First-principles data

zinc-blende InP in F-43m, Sn_P, charge state -1, free-carrier scattering neglected by r2SCAN + T-matrix and Boltzmann transport (remark: this method missed its lab check on dopants that give free carriers; the defect's scattering is probably a little low) => threshold defect concentration (lowering the lattice thermal conductivity at 300 K by 10%) 1.6e+18 cm⁻³, threshold defect concentration (lowering the lattice thermal conductivity at 300 K by 50%) 4.1e+19 cm⁻³